Calculated properties

Crystal & Symmetry & Functional & E$_f$ [eV/atom] \\
\hline
Cs$_{12}$Cr$_5$O$_{16}$F$_7$ & R-3m & r2SCAN+U & -2.35 \\